First-principles data

When Be_C in 4H-silicon carbide (#186) (4H structure, charge state +4, at the carbon site coordinated by 4 silicon atoms at 1.89 Å) is calculated with r2SCAN (remark: such values missed their lab check; the frozen core may make Si's shifts 10 to 20% too large), the initial-state Si 2p core-level shift (CLS) in binding energy vs. pristine bulk, mean over 2 atoms 2.0 Å from the defect centre is 2.24 eV, the ΔEB(Si 2p) w.r.t. perfect bulk (initial-state approx., 1 atom, 2.1 Å from defect center) is 2.37 eV, the initial-state Si 2p core-level shift (CLS) in binding energy vs. pristine bulk, mean over 3 atoms 3.0 Å from the defect centre is 1.87 eV and the ΔEB(Si 2p) w.r.t. perfect bulk (initial-state approx., 1 atom, 3.1 Å from defect center) is 2.07 eV.